{"compound": "amorphous SiO2 with a surface OH density of 4.1 nm⁻²", "system": "C atom (in a molecule with no bond to the surface; bonded to N and 2 C; C-N 1.37 Å, C-C 1.40 to 1.41 Å) of intact adsorbed benzotriazole, coverage 0.69 per nm²", "method": "PBEsol ΔSCF on r2SCAN+rVV10 geometries", "remark": "not checked against measurements; one small patch, and a learned potential made the glass; the surface is metastable, as it has a lower form", "core-level C 1s binding-energy shift (relative to C bonded to N and 2 C in gaseous benzotriazole, 1.38, 1.40 and 1.41 Å from its heavy neighbours) [eV]": -0.09}
{"compound": "pristine molybdenum (110) substrate", "system": "C atom (in C6H6N; bonded to N and 2 C, and to Mo of the surface) of the adsorbed product of the step aniline → NHPh* + H* (aniline dissociates at a bond to H), coverage 0.89 per nm²", "method": "r2SCAN ΔSCF on r2SCAN+rVV10 geometries", "remark": "not checked against measurements; the product may have lower forms", "core-level C 1s binding-energy shift (relative to C bonded to N and 2 C in gaseous aniline, after adding the adsorbate-free surface's work function) [eV]": -1.48, "initial-state part of the C 1s shift (relative to C bonded to N and 2 C in gaseous aniline, after adding the adsorbate-free surface's work function) [eV]": 1.59, "final-state (screening) part of the C 1s shift (relative to C bonded to N and 2 C in gaseous aniline, after adding the adsorbate-free surface's work function) [eV]": -3.07}
{"compound": "Ir(111), with a quarter layer of O in fcc hollows (2×2)", "system": "C atom (in CH; bonded to H, and to O and Ir of the surface) of reacted CH2 (split into CH (on Ir and O) and H (on Ir)), coverage 0.98 per nm²", "method": "r2SCAN ΔSCF on r2SCAN+rVV10 geometries", "remark": "not checked against measurements; other products may be lower", "C 1s chemical shift from carbon bonded to 4 H in the free CH4 molecule, vacuum-referenced by adding the adsorbate-free surface's work function [eV]": 0.07, "initial-state C 1s binding energy shift (vs. C bound to 4 H in gaseous CH4, work function of the adsorbate-free surface added) [eV]": 4.62, "screening contribution to the C 1s binding energy shift with respect to C bound to 4 H in gaseous CH4, with the work function of the adsorbate-free surface added [eV]": -4.55}
{"compound": "bare Si(100), with buckled dimers (p(2×2))", "system": "C atom (bonded to 3 H and C) of intact adsorbed EtSH, coverage 0.85 per nm²", "method": "HSE06 ΔSCF on r2SCAN+rVV10 geometries", "remark": "not checked against measurements; at best metastable, as a reacted form is lower", "C 1s core-level shift (CLS) with respect to carbon bonded to 3 H and one C in the free ethanethiol molecule [eV]": -0.40}